Computed values

r2SCAN+rVV10+SOC run on VMo3Te2S6 [Pm] (remark: doubtful: it includes the strain energy of another functional's geometry) finished: alloy formation enthalpy from the Pm parent compounds VMo3Te8 and VMo3S8 = -41.66 meV atom⁻¹
r2SCAN+rVV10+SOC run on monoclinic Mo3VTe5S3 [Pm, no. 6] (remark: doubtful: it includes the strain energy of another functional's geometry) finished: alloy formation enthalpy from the Pm parent compounds VMo3Te8 and VMo3S8 = 10.93 meV atom⁻¹